DFT results

* α-cristobalite SiO2(101) with 4.9 single silanols per nm², Sb atom (in Br2Sb; bonded to 2 Br, and to O of the surface) of the adsorbed product of the step O-H* + SbBr3 → O-SbBr2* + HBr, coverage 0.61 per nm²: HSE06 ΔSCF on r2SCAN+rVV10 geometries (remark: its lab check passed, but had no case like this; its calibration, in a metal, may not carry over; the product may have lower forms; less sure, as electrons probably drifted into a level that the hole pulls down) binding energy E_b of the antimony 3d5/2 level with respect to the vacuum level of the surface without adsorbates (calibrated to one measured line) 536.64 eV